DFT results

Calculations on a free-standing (010) slab, 1.17 nm thick, of NiSi (nickel monosilicide) (Pnma) (7 atomic layers thick, top surface covered by an ordered chlorine overlayer at 3.5 atoms nm⁻², T = 300 K, current ∥ [001]) with PBEsol on rescaled r2SCAN geometries (remark: not checked against measurements) yield a width-normalised Sharvin conductance GSh/W of 6.13 G₀/nm, a ballistic conductance per unit cross-sectional area of 0.407 ×10¹⁵ S/m², a ballistic G/A as a fraction of the bulk value of 0.797, an electrical conductivity normalized to the bulk value for the same constant relaxation time of 0.473 and a ballistic conductance ratio G/G_clean (same crystallographic direction) of 0.892. With RPBE on rescaled r2SCAN geometries, we obtain for a free-standing (111) slab, 5 nm thick, of Au (gold) (Fm3̄m) (21-layer slab at 300 K, current in the [12̄1] direction) (remark: not checked against measurements) a conductance per unit width in the ballistic limit (Fermi energy shifted by -0.2 eV) of 51.2 G₀/nm, a conductance per unit width in the ballistic limit (Fermi energy shifted by -0.1 eV) of 51.7 G₀/nm, a conductance per unit width in the ballistic limit (Fermi energy shifted by +0.1 eV) of 53.1 G₀/nm and a conductance per unit width in the ballistic limit (Fermi energy shifted by +0.2 eV) of 53.6 G₀/nm. With PBEsol on rescaled r2SCAN geometries, we obtain for a free-standing (100) slab, 1.79 nm thick, of TaC (tantalum monocarbide) (Fm3̄m) (8-layer slab at 300 K, current in the [011] direction) (remark: not checked against measurements) a conductance per unit width in the ballistic limit (Fermi energy shifted by -0.2 eV) of 21.8 G₀/nm, a conductance per unit width in the ballistic limit (Fermi energy shifted by -0.1 eV) of 22.7 G₀/nm, a conductance per unit width in the ballistic limit (Fermi energy shifted by +0.1 eV) of 25.1 G₀/nm and a conductance per unit width in the ballistic limit (Fermi energy shifted by +0.2 eV) of 26.1 G₀/nm. Calculations on a free-standing 1.28 nm thick (0001) film of WC (P-6m2) (9 atomic layers, both faces W-terminated, with 6.8 H atoms/nm² adsorbed in an ordered layer on the top face, 300 K, current along [1-100]) with PBEsol + non-self-consistent spin-orbit coupling on rescaled r2SCAN geometries (remark: not checked against measurements) yield a conductance per unit width in the ballistic limit (Fermi energy shifted by -0.2 eV) of 7.01 G₀/nm, a conductance per unit width in the ballistic limit (Fermi energy shifted by -0.1 eV) of 7.04 G₀/nm, a conductance per unit width in the ballistic limit (Fermi energy shifted by +0.1 eV) of 7.00 G₀/nm and a conductance per unit width in the ballistic limit (Fermi energy shifted by +0.2 eV) of 6.87 G₀/nm. Calculations on a free-standing (001) slab, 2.98 nm thick, of TiSi₂ (titanium disilicide) (Fddd) (a < b < c setting, 14 atomic layers thick, ordered H adlayer on the top surface at 5.1 atoms/nm², T = 300 K, transport along [11̄0]) with DFT (r2SCAN) (remark: not checked against measurements) yield a width-normalised Sharvin conductance GSh/W of 17.5 G₀/nm, a ballistic conductance per unit cross-sectional area of 0.454 ×10¹⁵ S/m², a ballistic G/A as a fraction of the bulk value of 0.731, an electrical conductivity normalized to the bulk value for the same constant relaxation time of 0.541 and a ballistic conductance ratio G/G_clean (same crystallographic direction) of 0.969. With PBEsol + non-self-consistent spin-orbit coupling on rescaled r2SCAN geometries, we obtain for a free-standing 0.21 nm thick (11-20) film of Pd2Al3 (P-3m1) (1 atomic layer, 300 K, current along [1-100]) (remark: not checked against measurements) a width-normalised Sharvin conductance GSh/W of 2.76 G₀/nm, a ballistic conductance per unit cross-sectional area of 1.02 ×10¹⁵ S/m², a ballistic G/A as a fraction of the bulk value of 1.80 and an electrical conductivity normalized to the bulk value for the same constant relaxation time of 1.33. Calculations on a free-standing 0.65 nm thick (11-20) film of MoP (P-6m2) (4 atomic layers, with 5.6 F atoms/nm² adsorbed in an ordered layer on the top face, 300 K, current along [1-100]) with RPBE on rescaled r2SCAN geometries (remark: not checked against measurements; very sensitive to the Fermi level) yield a conductance per unit width in the ballistic limit (Fermi energy shifted by -0.2 eV) of 2.38 G₀/nm, a conductance per unit width in the ballistic limit (Fermi energy shifted by -0.1 eV) of 2.12 G₀/nm, a conductance per unit width in the ballistic limit (Fermi energy shifted by +0.1 eV) of 0.929 G₀/nm and a conductance per unit width in the ballistic limit (Fermi energy shifted by +0.2 eV) of 2.15 G₀/nm. Calculations on a free-standing 2.96 nm thick (101) film of Al3Hf (I4/mmm) (D022 structure, 33 atomic layers, both faces Al-terminated and cut 0.90 Å above the next Al layer, 300 K, current along [1-1-1]) with RPBE on rescaled r2SCAN geometries (remark: not checked against measurements; partly reconstructed from the ideal cut) yield a conductance per unit width in the ballistic limit (Fermi energy shifted by -0.2 eV) of 17.5 G₀/nm, a conductance per unit width in the ballistic limit (Fermi energy shifted by -0.1 eV) of 16.2 G₀/nm, a conductance per unit width in the ballistic limit (Fermi energy shifted by +0.1 eV) of 13.4 G₀/nm and a conductance per unit width in the ballistic limit (Fermi energy shifted by +0.2 eV) of 11.9 G₀/nm.